DFT results

Crystal	Symmetry	Case	Theory	Remark	Result
K2SnO2	P2_12_12_1	-	the study of doping limits (r2SCAN, against HSE06's band edges)	-	p-type doping limit above the valence-band top 0.01 eV; n-type doping limit below the conduction-band bottom 0.46 eV
MnTaW6Se16	Amm2	-	r2SCAN+rVV10	-	density 8.68 g/cm³; energy above competing phases 46 meV/atom; cohesive energy 5.01 eV/atom
RhSn10Ge4SbO32	Cm	-	hybrid DFT (HSE06)	-	calculated band gap with spin-orbit coupling 1.70 eV; energy above competing phases 36 meV/atom
ZnGa5ZrN7	P2_1	(10-1) slab	DFT (r2SCAN)	-	surface energy 1.65 J/m2
Ba2Si3O8	P2_1	-	r2SCAN+U ΔSCF, scaled to measurement	-	estimated energy of Ce³⁺'s lowest 4f-5d absorption 3.92 eV
LuPaO4	C2/m	-	hybrid DFT (HSE06)	-	calculated least direct gap 4.70 eV
ordered K0.25Na0.75GaTe2	P2_1	-	DFT (r2SCAN)	-	bulk modulus 20 GPa
Fe2TiAl	Fm-3m	(100) surface	RPBE	on the Fe side of (100), next to Al, Fe and Ti	energy of N2's fragments side by side in RPBE -2.12 eV